Relaxed structures from a DFT study of S on P's site at the P core of the 90° Shockley partial in InP (F-43m)

They can include metastable forms and reference structures, such as a clean host or a free molecule. Learned potentials proposed many of the starting structures, and made any amorphous part.

The defect in the dipole's cell (In288P287S, charge +1), relaxed in r2SCAN:
576
Lattice="20.4103 -20.5032 0.021 22.9027 20.5032 -0.0398 0 0 16.707" pbc="T T T"
P 11.417 -10.666 0.022
P 21.136 -7.262 0.001
P 28.299 -7.274 0.009
In 8.951 -6.363 0.016
In 23.542 -6.401 0.002
In 30.692 -6.447 0.037
P 30.799 -3.878 0.011
P 37.684 -3.933 0
P 8.851 -3.809 0.014
In 3.962 -2.978 0.005
In 18.929 -2.984 -0.003
P 19.363 -0.451 -0.009
In 1.107 0.426 0.002
In 8.183 0.406 0.034
P 36.876 2.935 -0.01
P 22.071 2.991 -0.011
In 17.375 3.9 -0.005
In 24.484 3.869 -0.011
P 17.442 6.444 0.005
P 24.599 6.421 -0.006
P 31.884 6.359 0.038
In 19.833 7.281 -0.004
In 27.019 7.269 0
In 34.307 7.256 -0.007
P 12.646 9.795 -0.016
P 19.843 9.832 0.004
P 27.054 9.828 -0.006
In 15.044 10.62 0.032
In 22.238 10.693 -0.009
In 29.473 10.688 0.008
P 29.441 13.249 -0.015
P 22.184 13.251 -0.014
In 17.397 14.022 -0.002
In 24.589 14.106 -0.021
In 19.635 17.493 -0.034
P 3.53 -0.441 0.065
In 31.868 3.782 0.112
P 15.008 13.172 0.091
In 14.543 0.595 0.195
In 33.195 -3.075 0.3
P 33.934 -0.611 0.905
In 12.053 0.596 1.462
P 36.006 -0.628 1.745
P 12.755 -3.716 1.928
In 12.674 -6.293 2.029
P 30.056 -0.502 2.007
In 25.384 0.446 1.993
In 40.847 0.449 2.038
P 11.424 3.041 2.011
In 6.753 3.892 2.03
In 13.785 3.943 2.045
In 9.061 7.274 2.029
In 23.222 17.51 2.048
P 22.837 20.056 2.045
P 17.622 -17.507 2.088
In 20.035 -16.648 2.093
P 19.91 -14.095 2.091
P 27.079 -14.062 2.066
In 15.032 -13.262 2.097
In 22.317 -13.244 2.09
P 15.036 -10.684 2.093
P 22.282 -10.686 2.087
P 29.446 -10.685 2.078
In 31.856 -9.908 2.089
In 10.216 -9.758 2.115
In 17.464 -9.822 2.094
In 24.68 -9.827 2.089
P 31.847 -7.366 2.096
P 17.518 -7.255 2.098
P 24.717 -7.269 2.086
P 10.232 -7.174 2.102
In 19.943 -6.403 2.092
In 27.112 -6.428 2.091
P 27.23 -3.868 2.073
P 5.22 -3.815 2.106
P 20.106 -3.843 2.094
In 36.518 -3.14 2.107
In 22.528 -2.967 2.076
In 29.62 -3.038 2.096
In 7.645 -2.913 2.14
In 15.281 -2.925 2.059
P 15.905 -0.438 2.117
P 22.948 -0.428 2.056
In 4.781 0.429 2.13
In 18.277 0.426 2.107
P 4.388 2.975 2.07
P 18.506 2.983 2.083
P 25.709 2.991 2.061
In 35.549 3.726 2.079
In 28.161 3.827 2.073
In 20.897 3.855 2.084
P 35.508 6.321 2.068
P 21.005 6.411 2.087
P 28.245 6.392 2.081
P 13.838 6.479 2.079
In 30.678 7.243 2.131
In 16.245 7.261 2.093
In 23.404 7.281 2.085
P 16.245 9.808 2.116
P 23.437 9.84 2.083
P 30.707 9.823 2.095
In 18.637 10.66 2.094
In 25.848 10.699 2.082
P 18.585 13.213 2.096
P 25.812 13.26 2.072
In 20.973 14.085 2.076
In 28.228 14.129 2.077
P 20.832 16.641 2.056
In 34.227 -6.544 2.224
P 7.234 -0.376 2.252
P 33.035 2.887 2.251
P 34.169 -4.005 2.412
In 32.354 0.426 2.654
P 12.318 -0.416 3.854
In 28.83 0.431 4.038
In 37.092 0.432 3.994
In 11.644 -2.882 4.087
P 26.449 -0.441 4.129
P 39.564 -0.439 4.055
In 1.132 0.432 4.15
P 14.92 2.976 4.119
P 36.85 2.973 4.149
P 7.873 3.104 4.141
In 39.292 3.842 4.13
In 10.264 3.935 4.11
P 10.255 6.479 4.119
P 24.432 16.648 4.142
In 19.64 17.526 4.134
P 21.225 -17.52 4.18
In 23.626 -16.663 4.182
P 16.276 -14.103 4.179
P 23.503 -14.108 4.178
In 25.898 -13.257 4.172
In 18.697 -13.246 4.178
P 11.422 -10.676 4.194
P 18.675 -10.686 4.177
P 25.85 -10.703 4.174
In 28.245 -9.88 4.169
In 13.836 -9.762 4.172
In 21.088 -9.832 4.176
P 21.138 -7.273 4.174
P 28.248 -7.336 4.175
P 13.862 -7.179 4.151
In 30.657 -6.598 4.187
In 16.312 -6.361 4.182
In 23.539 -6.405 4.171
In 9.031 -6.233 4.193
P 30.646 -4.073 4.163
P 37.703 -3.905 4.207
P 16.437 -3.798 4.189
P 23.69 -3.848 4.166
P 9.065 -3.628 4.198
In 3.935 -2.99 4.184
In 18.904 -2.964 4.177
In 26.09 -2.985 4.16
P 3.534 -0.448 4.174
P 19.364 -0.433 4.234
In 14.713 0.403 4.193
In 21.792 0.437 4.177
P 29.359 2.947 4.182
P 22.088 2.987 4.165
In 17.309 3.831 4.162
In 24.503 3.857 4.154
P 17.407 6.39 4.18
P 24.618 6.418 4.164
P 31.881 6.356 4.243
In 19.801 7.249 4.173
In 34.312 7.243 4.163
In 12.651 7.284 4.168
In 27.035 7.281 4.166
P 12.641 9.827 4.175
P 19.827 9.806 4.178
P 27.082 9.849 4.165
In 15.05 10.61 4.212
In 22.223 10.677 4.171
In 29.503 10.735 4.174
P 22.173 13.235 4.164
P 29.51 13.316 4.158
In 17.396 14.042 4.19
In 24.576 14.094 4.158
In 31.85 3.781 4.331
P 15.027 13.151 4.266
In 8.358 0.586 4.38
In 32.93 -3.121 4.487
P 32.256 -0.635 5.127
In 10.843 0.588 5.652
P 30.178 -0.634 5.948
P 36.124 -0.501 6.136
In 40.819 0.433 6.147
In 29.579 -3.124 6.23
In 25.359 0.461 6.244
P 11.429 3.039 6.175
In 20.888 3.84 6.248
In 13.819 3.858 6.223
In 28.128 3.855 6.244
P 13.832 6.418 6.24
In 9.063 7.269 6.219
P 25.803 13.242 6.243
In 20.972 14.094 6.25
In 28.217 14.106 6.24
P 20.826 16.653 6.23
In 23.218 17.522 6.229
P 22.846 20.072 6.193
P 17.599 -17.518 6.261
In 20.019 -16.662 6.266
P 19.9 -14.104 6.269
P 27.079 -14.068 6.273
In 22.309 -13.254 6.267
In 15.074 -13.217 6.268
P 15.053 -10.652 6.256
P 22.274 -10.694 6.267
P 29.448 -10.684 6.259
In 31.85 -9.886 6.287
In 10.219 -9.762 6.281
In 17.48 -9.811 6.263
In 24.671 -9.835 6.258
P 17.531 -7.252 6.256
P 24.703 -7.279 6.262
P 31.846 -7.341 6.297
P 10.232 -7.177 6.278
In 27.1 -6.455 6.258
In 19.953 -6.403 6.261
In 12.672 -6.296 6.263
P 27.192 -3.9 6.262
P 5.199 -3.844 6.263
P 20.112 -3.848 6.256
P 12.743 -3.712 6.269
In 22.532 -2.976 6.258
In 36.509 -3.047 6.278
In 7.612 -2.92 6.264
In 15.249 -2.91 6.299
P 6.989 -0.433 6.314
P 22.957 -0.438 6.263
In 4.621 0.422 6.296
In 18.119 0.432 6.306
P 4.379 2.981 6.257
P 18.483 2.977 6.254
P 25.691 3.002 6.254
In 6.753 3.883 6.256
In 35.642 3.852 6.278
P 21 6.401 6.257
P 28.235 6.413 6.263
P 35.558 6.409 6.254
In 16.228 7.243 6.271
In 23.403 7.267 6.25
In 30.664 7.271 6.307
P 16.241 9.795 6.298
P 23.434 9.827 6.255
P 30.702 9.842 6.27
In 18.635 10.646 6.267
In 25.845 10.683 6.252
P 18.592 13.199 6.268
In 34.238 -6.533 6.367
P 15.659 -0.373 6.416
P 33.22 2.947 6.429
P 34.191 -3.988 6.482
In 33.85 0.477 6.81
P 10.572 -0.434 8.029
In 29.125 0.437 8.183
In 37.363 0.407 8.169
In 25.891 -13.207 8.345
P 25.868 -10.655 8.348
In 28.271 -9.833 8.342
P 28.298 -7.273 8.347
P 13.895 -7.227 8.328
In 16.335 -6.392 8.35
P 16.486 -3.839 8.345
In 18.93 -2.984 8.349
In 26.103 -2.959 8.34
In 11.27 -2.902 8.259
P 19.364 -0.451 8.344
P 39.744 -0.455 8.28
P 26.645 -0.434 8.263
In 21.764 0.443 8.327
P 36.878 2.937 8.345
P 7.931 2.982 8.322
P 22.071 2.99 8.342
P 29.393 2.973 8.314
P 15 3.108 8.334
In 10.291 3.892 8.275
In 17.375 3.899 8.347
In 24.485 3.868 8.338
In 39.295 3.856 8.324
P 10.252 6.443 8.301
P 24.6 6.421 8.346
In 12.653 7.249 8.328
In 19.833 7.281 8.348
In 34.308 7.258 8.346
P 12.645 9.797 8.342
P 27.054 9.828 8.347
In 22.238 10.693 8.344
P 29.441 13.249 8.338
P 22.184 13.251 8.338
In 24.589 14.105 8.332
P 24.452 16.661 8.315
In 19.631 17.493 8.327
P 21.215 -17.522 8.356
In 23.613 -16.661 8.361
P 16.279 -14.09 8.361
P 23.507 -14.1 8.356
In 18.701 -13.236 8.36
P 11.418 -10.664 8.375
P 18.674 -10.675 8.357
In 13.844 -9.795 8.352
In 21.088 -9.824 8.355
P 21.137 -7.262 8.356
In 8.952 -6.363 8.369
In 23.543 -6.4 8.351
In 30.691 -6.445 8.362
P 30.796 -3.876 8.357
P 37.678 -3.929 8.363
P 8.851 -3.809 8.367
P 23.702 -3.838 8.354
In 3.963 -2.978 8.359
P 3.53 -0.441 8.419
In 1.106 0.426 8.355
In 8.182 0.406 8.387
P 17.442 6.443 8.357
P 31.884 6.363 8.392
In 27.019 7.268 8.352
P 19.843 9.832 8.356
In 15.043 10.622 8.386
In 29.473 10.688 8.361
P 15.006 13.175 8.441
In 17.395 14.025 8.352
In 14.543 0.595 8.548
In 31.867 3.787 8.463
In 33.192 -3.069 8.625
P 33.935 -0.61 9.245
In 12.053 0.596 9.816
P 36.002 -0.625 10.097
P 12.754 -3.716 10.281
In 25.378 0.453 10.339
P 17.623 -17.506 10.442
In 20.036 -16.647 10.447
P 19.911 -14.094 10.445
P 27.081 -14.058 10.419
In 22.318 -13.243 10.443
P 15.036 -10.684 10.446
P 22.284 -10.684 10.441
P 29.447 -10.677 10.429
In 31.855 -9.902 10.444
In 17.464 -9.821 10.448
In 24.681 -9.826 10.439
P 24.717 -7.267 10.44
P 31.847 -7.344 10.441
In 19.942 -6.403 10.445
In 27.113 -6.438 10.424
In 12.673 -6.294 10.383
P 27.226 -3.874 10.447
P 20.1 -3.842 10.45
In 22.52 -2.964 10.432
In 29.578 -3 10.367
In 15.28 -2.925 10.411
P 30.054 -0.489 10.369
P 22.945 -0.425 10.41
In 40.848 0.45 10.391
P 4.39 2.978 10.423
P 11.424 3.041 10.365
P 18.506 2.983 10.435
P 25.707 2.995 10.415
In 35.552 3.728 10.432
In 28.158 3.83 10.424
In 6.753 3.895 10.384
In 13.785 3.942 10.4
In 20.897 3.855 10.435
P 35.508 6.321 10.422
P 21.006 6.411 10.438
P 28.244 6.394 10.435
P 13.84 6.478 10.435
In 9.063 7.278 10.383
In 16.246 7.259 10.446
In 23.404 7.282 10.437
P 23.438 9.84 10.435
P 30.707 9.823 10.449
In 18.639 10.659 10.447
In 25.848 10.7 10.435
P 18.587 13.212 10.447
P 25.812 13.26 10.425
In 20.975 14.085 10.43
In 28.229 14.13 10.43
P 20.833 16.641 10.412
In 23.223 17.511 10.403
P 22.838 20.057 10.399
In 15.032 -13.262 10.451
In 10.216 -9.758 10.469
P 17.518 -7.255 10.452
P 10.232 -7.174 10.456
P 5.221 -3.814 10.46
In 36.503 -3.135 10.467
In 7.645 -2.913 10.494
P 15.905 -0.439 10.469
In 4.781 0.43 10.484
In 18.276 0.426 10.459
In 30.677 7.244 10.485
P 16.248 9.806 10.468
In 34.239 -6.551 10.58
P 7.234 -0.375 10.605
P 33.035 2.891 10.604
P 34.135 -4.006 10.758
In 32.366 0.429 10.988
P 12.318 -0.417 12.207
In 37.092 0.433 12.348
In 11.644 -2.882 12.441
P 39.563 -0.438 12.409
In 28.813 0.443 12.389
P 21.227 -17.518 12.534
In 23.629 -16.66 12.536
P 16.275 -14.103 12.533
P 23.507 -14.104 12.532
In 25.902 -13.251 12.525
In 18.698 -13.245 12.532
P 11.421 -10.677 12.548
P 18.676 -10.686 12.53
P 25.855 -10.693 12.527
In 28.251 -9.877 12.523
In 13.835 -9.764 12.525
In 21.089 -9.831 12.529
P 21.14 -7.271 12.528
P 28.24 -7.316 12.529
P 13.861 -7.18 12.504
In 30.66 -6.675 12.546
In 16.311 -6.362 12.536
In 23.541 -6.403 12.525
In 9.031 -6.233 12.547
S 30.643 -4.055 12.52
P 16.432 -3.799 12.543
P 23.685 -3.846 12.52
In 3.937 -2.989 12.538
In 18.897 -2.963 12.531
In 26.076 -2.97 12.518
P 3.535 -0.447 12.527
P 26.438 -0.432 12.483
In 1.133 0.434 12.503
In 14.714 0.401 12.546
In 21.787 0.44 12.53
P 14.922 2.975 12.472
P 22.086 2.989 12.518
P 29.355 2.951 12.536
P 36.85 2.972 12.502
P 7.874 3.107 12.494
In 17.31 3.829 12.516
In 39.293 3.842 12.484
In 10.265 3.937 12.463
In 24.499 3.861 12.507
P 17.409 6.389 12.533
P 24.616 6.421 12.518
P 10.255 6.483 12.472
In 19.803 7.248 12.526
In 34.311 7.241 12.517
In 12.652 7.286 12.521
In 27.034 7.284 12.519
P 12.641 9.832 12.527
P 19.829 9.805 12.531
P 27.081 9.851 12.518
In 22.225 10.677 12.524
In 29.503 10.736 12.529
P 22.175 13.234 12.517
P 29.51 13.316 12.512
In 17.404 14.04 12.542
In 24.578 14.094 12.511
P 24.435 16.649 12.495
In 19.635 17.526 12.487
P 37.695 -3.907 12.56
P 9.065 -3.628 12.552
P 19.361 -0.432 12.587
P 31.879 6.354 12.597
In 15.055 10.603 12.565
P 15.035 13.146 12.618
In 8.358 0.587 12.733
In 31.849 3.78 12.685
In 32.988 -3.075 12.84
P 32.252 -0.635 13.469
In 10.843 0.588 14.005
P 30.176 -0.63 14.287
P 36.121 -0.507 14.488
In 40.82 0.434 14.5
P 11.43 3.039 14.528
P 22.847 20.072 14.545
P 17.6 -17.518 14.615
In 20.02 -16.661 14.62
P 19.901 -14.103 14.623
P 27.08 -14.065 14.627
In 22.31 -13.253 14.621
In 15.072 -13.22 14.621
P 15.052 -10.655 14.609
P 22.275 -10.692 14.62
P 29.448 -10.678 14.614
In 31.852 -9.884 14.641
In 10.218 -9.763 14.635
In 17.479 -9.812 14.617
In 24.672 -9.835 14.614
P 17.53 -7.253 14.609
P 24.703 -7.277 14.616
P 10.232 -7.177 14.632
In 27.102 -6.466 14.635
In 19.952 -6.403 14.615
In 12.672 -6.296 14.617
P 27.204 -3.909 14.596
P 5.2 -3.844 14.616
P 20.106 -3.847 14.608
P 12.742 -3.713 14.622
In 36.503 -3.053 14.631
In 22.524 -2.973 14.612
In 7.612 -2.92 14.617
P 22.951 -0.436 14.616
In 4.622 0.424 14.65
In 25.349 0.469 14.602
P 4.38 2.983 14.61
P 18.483 2.978 14.609
P 25.687 3.008 14.607
In 20.887 3.841 14.603
In 35.638 3.845 14.631
In 6.755 3.886 14.61
In 13.819 3.857 14.575
In 28.123 3.86 14.598
P 13.834 6.416 14.591
P 21 6.401 14.612
P 28.233 6.416 14.616
P 35.555 6.403 14.607
In 16.23 7.241 14.624
In 9.064 7.272 14.573
In 23.402 7.268 14.605
P 23.434 9.827 14.61
P 30.702 9.842 14.624
In 18.637 10.644 14.62
In 25.845 10.684 14.606
P 18.595 13.197 14.622
P 25.803 13.243 14.597
In 20.975 14.093 14.602
In 28.218 14.107 14.594
P 20.828 16.652 14.578
In 23.22 17.523 14.58
P 31.85 -7.325 14.662
In 34.254 -6.544 14.72
In 29.561 -3.082 14.66
In 15.248 -2.91 14.654
P 6.99 -0.432 14.667
In 18.118 0.432 14.661
In 30.663 7.27 14.662
P 16.243 9.792 14.652
P 34.175 -3.998 14.844
P 15.659 -0.373 14.77
P 33.215 2.932 14.781
In 33.853 0.466 15.181
P 10.573 -0.434 16.381
In 37.362 0.404 16.524
In 11.27 -2.901 16.613
P 39.744 -0.455 16.632
P 26.639 -0.437 16.609
In 29.111 0.444 16.564
In 10.291 3.892 16.627
P 21.215 -17.522 16.71
In 23.613 -16.661 16.714
P 16.279 -14.091 16.714
P 23.507 -14.1 16.71
In 18.7 -13.237 16.713
In 25.891 -13.207 16.7
P 18.674 -10.676 16.71
P 25.868 -10.656 16.704
In 13.844 -9.796 16.705
In 21.088 -9.824 16.709
In 28.271 -9.834 16.703
P 13.895 -7.227 16.681
In 16.334 -6.393 16.703
P 16.486 -3.839 16.699
P 23.704 -3.839 16.696
In 26.108 -2.965 16.693
In 21.763 0.444 16.684
P 7.931 2.982 16.675
P 29.391 2.977 16.661
P 15 3.109 16.688
In 39.293 3.855 16.677
P 10.252 6.442 16.654
In 12.653 7.247 16.677
P 24.452 16.661 16.667
